{"compound": "tapiolite-(Mn) (MnTa2O6)", "method": "r2SCAN+U, with HSE06's ε∞", "ε(0)": 35.0, "expt.": "MnTa2O6 (Pbcn): static permittivity = 20.3 (ceramic, at microwave frequency)"}
{"compound": "HBO2", "space_group": "Pna2_1", "method": "r2SCAN", "ε(0)": 6.3, "expt.": "HBO2 (HBO2-II, P21/c): static permittivity = 4.21 (ceramic, 94.7% dense, cold sintered, microwave frequency)"}
{"compound": "FeInF5", "space_group": "C2/c", "method": "r2SCAN+U, with HSE06's ε∞", "ε(0)": 7.9}
{"compound": "Ba2HfO4", "space_group": "I4/mmm", "method": "r2SCAN", "ε(0)": 29.1}
{"compound": "WO3", "space_group": "P2_1/c", "method": "r2SCAN+U", "ε(0)": 41.4, "expt.": "WO3 (monoclinic, P21/c): static permittivity = 1000 (298 K, approximate value)"}
{"compound": "ordered ZnZr0.5Ti0.5N2", "space_group": "Pmc2_1", "method": "r2SCAN", "ε(0)": 14.3}
{"compound": "InSb2Se4Cl", "space_group": "C2/m", "method": "r2SCAN+rVV10", "ε(0)": 59.0}
{"compound": "SiO2", "space_group": "R32", "method": "r2SCAN", "ε(0)": 3.4, "expt.": "SiO2 (amorphous): static permittivity = 3.9 (298 K)"}
{"compound": "CuB3P2S2", "space_group": "P-4m2", "method": "HSE06", "ε(0)": 8.1}
{"compound": "FeSi2O5", "space_group": "Cccm", "method": "PBEsol+U", "ε(0)": 5.4}
{"compound": "calciborite (CaB2O4)", "method": "r2SCAN", "ε(0)": 7.2}
{"compound": "rock salt LiF", "method": "r2SCAN", "ε(0)": 8.5, "expt.": "static permittivity = 9.2 (bulk)"}
{"compound": "NaCuMgSiS4", "space_group": "Pc", "method": "r2SCAN", "ε(0)": 7.0}
{"compound": "LuYB2O6", "space_group": "C2/m", "method": "r2SCAN0", "ε(0)": 10.9}
{"compound": "Hf9Ti2Sn5O32", "space_group": "P2", "method": "r2SCAN", "ε(0)": 20.6}
{"compound": "B2P2O7F2", "space_group": "P-1", "method": "r2SCAN", "ε(0)": 4.4}
{"compound": "YWO4", "space_group": "Cmmm", "method": "r2SCAN+U, with HSE06's ε∞", "ε(0)": 45.1}
{"compound": "CoGeNb2O8", "space_group": "C2/m", "method": "r2SCAN+U, with HSE06's ε∞", "ε(0)": 45.0}
{"compound": "La4Ti3O12", "space_group": "R-3", "method": "r2SCAN", "ε(0)": 58.6}
{"compound": "MgNb2O4", "space_group": "Pbcn", "method": "r2SCAN", "ε(0)": 12.0}
{"compound": "Be2PN3", "space_group": "Cmc2_1", "method": "r2SCAN", "ε(0)": 8.7}
{"compound": "La4O4(O2)3", "space_group": "C2/m", "method": "r2SCAN+rVV10, with HSE06's ε∞", "ε(0)": 16.0}
{"compound": "LiCaCuSiS4", "space_group": "P2_1/c", "method": "r2SCAN", "ε(0)": 11.0}
{"compound": "Mg4Al11Ge4BN20", "space_group": "P1", "method": "r2SCAN", "ε(0)": 8.8}